Task: estimate the HSE06 ΔSCF result for an O atom (bonded to 2 Si at 1.64 to 1.65 Å with an angle of 144°; 2.4 Å from the defect's centre; 3.9 Å into the amorphous SiO2 from the interface) at an O vacancy (charge 0; 3.9 Å into the amorphous SiO2 from the interface) in a stack of SiO2/4H-SiC(11-20) interface (remark: atoms' shifts narrowly missed their lab check; one small model of the interface).
Answer: ΔBE(O 1s) vs. the interior mean of defect-free amorphous SiO2 -0.20 eV

Task: estimate the r2SCAN ΔSCF result for an O atom (neighbours Ga at 1.92 Å (which has 5 O), Zn at 2.02 Å (4 O), In at 2.20 Å (4 O), In at 2.21 Å (6 O); 3.21 Å from the defect) at an O vacancy holding one H (charge -1; as H on metal; the missing O was bonded to 2 In and 2 Zn; nearest metals Zn at 1.8 Å, In at 1.9 Å, In at 1.9 Å, Zn at 2.5 Å and Zn at 3.1 Å) in amorphous In-Ga-Zn oxide (In:Ga:Zn = 5:1:6) (remark: not checked against measurements; a learned potential made the glass; the structure isn't a minimum in HSE06; metals trap two of the electrons, and in HSE06 such forms are almost never as stable as charge +1; without the cell's charged background, about 0.2 eV higher per unit of positive charge).
Answer: ΔBE(O 1s) relative to the O mean in the defect-free film 0.75 eV

Q: What does HSE06 ΔSCF on r2SCAN+rVV10 geometries give for an O atom (in C8H20N2OTa; bonded to H and Ta; accepting an H bond from O) of the adsorbed product of the step O-Ta(NtBu)(NEt2)2* + H2O → O-Ta(NtBu)(NEt2)(OH)* + HNEt2 (earlier: Ta(NtBu)(NEt2)3 binds at O-H and loses NEt2 as HNEt2) on hydroxylated (0001) surface of hexagonal La2O3 with 10.0 OH groups per nm² (surface concentration Γ = 0.83 nm⁻²) (remark: its lab check passed, but had no case like this; one of several forms of this termination; the surface is metastable, as it has a lower form; the substrate's O line converged slowly; the product may have lower forms; a little less sure, as it converged slowly)?
A: The O 1s core-level shift with respect to the substrate line is 3.34 eV.

Task: estimate the HSE06 ΔSCF on r2SCAN geometries result for a substitutional Mg impurity at the Hf site paired with a substitutional Ti impurity at the Hf site (MgHf–TiHf) in HfZrO4 (HZO) (space group Pc) (polar orthorhombic phase, Hf and Zr in alternate (001) planes, charge -2, atom: O with 1 Ti at 1.80 Å, 1 Zr at 2.21 Å and 1 Mg at 2.30 Å, 1.8 Å from the defect) (remark: such values missed their lab check).
Answer: O 1s core-level shift relative to the same site in the perfect crystal -0.42 eV and O 1s core-level shift with respect to the site-averaged pristine bulk value -0.67 eV

Task: estimate the r2SCAN ΔSCF on r2SCAN+rVV10 geometries result for an O atom (in Cl2MoO2; bonded to Mo, and to Ga of the surface) of reacted MoO2Cl2 (turned into Cl2FMoO2 (with F from the slab, on F and Ga)) on GaN(10-10), with one F on each top Ga and one H on each top N (surface concentration Γ = 1.01 nm⁻²) (remark: not checked against measurements; other products may be lower).
Answer: O 1s XPS chemical shift referenced to the O atom bonded to Mo in the free MoO2Cl2 molecule -1.37 eV, initial-state contribution to the O 1s core-level shift relative to O bonded to Mo in gas-phase MoO2Cl2 0.02 eV and screening contribution to the O 1s binding energy shift with respect to O bound to Mo in gaseous MoO2Cl2 -1.39 eV

Q: What does r2SCAN ΔSCF on r2SCAN+rVV10 geometries give for an O atom (in ClMoO2; bonded to Mo; accepting an H bond from O) of the adsorbed product of the step O-H* + MoO2Cl2 → O-MoO2Cl* + HCl on hydroxylated anatase TiO2(001) surface (4.7 terminal OH/nm²) (surface concentration Γ = 0.78 nm⁻²) (remark: not checked against measurements; the real surface's full reconstruction is left out; the product may have lower forms)?
A: The O 1s XPS chemical shift referenced to the O atom bonded to Mo in the free MoO2Cl2 molecule is -1.65 eV and the initial-state contribution to the O 1s core-level shift relative to O bonded to Mo in gas-phase MoO2Cl2 is -0.11 eV.

Q: What does r2SCAN ΔSCF on r2SCAN+rVV10 geometries give for an O atom (bonded to C, and to 3 Co of the surface) of intact adsorbed CF3COOH on pristine Co(0001) (surface concentration Γ = 1.19 nm⁻²) (remark: not checked against measurements)?
A: The BE(O 1s) + Φ(adsorbate-free surface) − BE(O 1s, O bonded to C in CF3COOH gas) is -3.37 eV, the O 1s BE shift, initial-state part (adsorbate-free surface WF added, reference: O bonded to C in gas-phase CF3COOH) is 0.93 eV and the O 1s BE shift due to final-state effects, referenced to O bound to C in CF3COOH vapor (WF of the adsorbate-free surface added to the BE) is -4.30 eV.

Q: What does r2SCAN ΔSCF give for a substitutional Hf impurity at the Al site paired with a substitutional Y impurity at the Al site (HfAl–YAl) in sapphire (alumina) (charge -1, atom: O with 2 Al at 1.80 to 2.02 Å, 1 Hf at 2.05 Å and 1 Y at 2.09 Å, 2.0 Å from the defect) (remark: such values missed their lab check)?
A: The O 1s core-level shift relative to the perfect crystal is -1.13 eV, the O 1s BE shift due to initial-state effects, relative to the perfect lattice is -0.77 eV and the final-state term of the O 1s CLS (referenced to the defect-free bulk) is -0.36 eV.

Q: What does HSE06 ΔSCF on r2SCAN geometries give for an O atom (neighbours Ga at 1.87 Å (which has 4 O), Zn at 1.96 Å (4 O), In at 2.12 Å (5 O), Zn at 2.20 Å (5 O); 2.83 Å from the defect) at an O vacancy holding one H (charge +1; as H on metal; the missing O was bonded to 2 In and 1 Ga; nearest metals In at 2.1 Å, In at 2.3 Å, Ga at 2.7 Å, Zn at 3.0 Å and Ga at 3.2 Å) in amorphous In-Ga-Zn-O (In:Ga:Zn = 2:1:3) (remark: not checked against measurements; a learned potential made the glass; includes a lasting rearrangement of the glass; without the cell's charged background, about 0.2 eV higher per unit of positive charge)?
A: The ΔBE(O 1s) relative to the O mean in the defect-free film is 0.15 eV.

Task: estimate the r2SCAN ΔSCF result for an O vacancy paired with an O vacancy (VO–VO) in bromellite (beryllium oxide) (charge -2, atom: O with 3 Be at 1.55 Å, 2.9 Å from the defect) (remark: such values missed their lab check).
Answer: O 1s core-level shift relative to the perfect crystal -2.57 eV, O 1s BE shift due to initial-state effects, relative to the perfect lattice -2.36 eV and final-state term of the O 1s CLS (referenced to the defect-free bulk) -0.21 eV

Task: estimate the r2SCAN ΔSCF result for an O atom (bonded to 2 Si at 1.61 to 1.65 Å with an angle of 144°; 2.7 Å from the defect's centre; 4.7 Å into the amorphous SiO2 from the electrode's outer plane) at N on O's site (2.1 Å into the amorphous SiO2 from the electrode's outer plane) in a stack of amorphous HfO2 and amorphous SiO2 between TiN(001) electrodes with 1.7 more O per nm² (remark: atoms' shifts narrowly missed their lab check; one small model of the interface; the stack has a lower, rebuilt form).
Answer: O 1s CLS vs. the same atom with the defect absent -0.41 eV

Task: estimate the r2SCAN ΔSCF result for an O atom (bonded to 1 Si at 1.61 Å and 2 Al at 1.83 to 1.97 Å; bonded to the added Si; 3.8 Å into the amorphous Al2O3 from the electrode's outer plane) at Si on Al's site (3.1 Å into the amorphous Al2O3 from the electrode's outer plane) in a stack of amorphous Al2O3 between W(110) electrodes with 6.2 more O per nm² (remark: atoms' shifts narrowly missed their lab check; one small model of the interface; the stack has a lower, rebuilt form; includes a wider rearrangement of the stack).
Answer: O 1s CLS vs. the same atom with the defect absent 0.96 eV

Task: estimate the LAK ΔSCF on r2SCAN geometries result for an O atom (neighbours Ga at 1.96 Å (which has 5 O), In at 2.15 Å (5 O), In at 2.21 Å (4 O), In at 2.31 Å (6 O); 2.65 Å from the defect) at an O vacancy holding one H (charge +1; as H on metal; the missing O was bonded to 2 In and 1 Ga; nearest metals Ga at 1.7 Å, In at 2.2 Å, In at 2.3 Å, In at 3.6 Å and In at 3.7 Å) in indium gallium oxide (amorphous, 1 In per 1 Ga) (remark: not checked against measurements; a learned potential made the glass; without the cell's charged background, about 0.2 eV higher per unit of positive charge).
Answer: ΔBE(O 1s) relative to the O mean in the defect-free film 0.91 eV

Task: estimate the r2SCAN ΔSCF on HSE06 geometries result for an O atom (bonded to 1 H at 0.98 Å and 2 Al at 1.77 to 1.81 Å; bonded to the added H; 4.9 Å into the amorphous Al2O3 from the interface at the Ga face (0001) of Al0.25Ga0.75N) at interstitial H (charge +1; 4.9 Å into the amorphous Al2O3 from the interface at the N face (000-1) of Al0.25Ga0.75N) in a stack of Al2O3 on Al0.25Ga0.75N(0001) (remark: atoms' shifts narrowly missed their lab check; one small model of the interface; the glass has partly ordered).
Answer: ΔBE(O 1s) vs. the interior mean of defect-free amorphous Al2O3 1.79 eV

Task: estimate the r2SCAN ΔSCF result for an O atom (neighbours Zn at 1.92 Å (which has 4 O), Zn at 1.93 Å (4 O), Zn at 1.96 Å (3 O), Zn at 1.97 Å (4 O); 2.51 Å from the defect) at an O vacancy holding two H (charge 0; as two H on metals; the missing O was bonded to 1 In and 3 Zn; nearest metals In at 2.0 Å, Zn at 2.1 Å, Zn at 2.1 Å, Zn at 2.3 Å and In at 3.3 Å) in indium zinc oxide (amorphous, 1 In per 3 Zn) (remark: not checked against measurements; a learned potential made the glass).
Answer: ΔBE(O 1s) relative to the O mean in the defect-free film -0.41 eV

Q: What does HSE06 ΔSCF give for an O atom (bonded to 2 Si at 1.68 to 1.69 Å and 1 Hf at 2.72 Å; 4.3 Å from the defect's centre; 0.4 Å into the amorphous HfO2 from the interface) at a Si dangling bond (backed by three Si) with N in place of the Si (charge 0; 1.0 Å into the Si from the interface) in a stack of HfO2/Si(001) interface (remark: atoms' shifts narrowly missed their lab check; one small model of the interface)?
A: The O 1s CLS vs. the same atom with the defect absent is 0.02 eV.